Simulation summary

[rev-vdW-DF2] gaseous HfC8H24N4, the monomer of Hf2(NMe2)8, from the crystal with space group C2/c, 2 formula units per primitive cell: smallest harmonic vibrational wavenumber ν̃_min = 9 cm⁻¹
[rev-vdW-DF2] gaseous Zr2(C8H13O3)2(OiPr)6 (C8H13O3 has SMILES CC([O-])=CC(=O)OC(C)(C)C), from the crystal with space group P-1, 2 formula units per primitive cell: smallest harmonic vibrational wavenumber ν̃_min = 11 cm⁻¹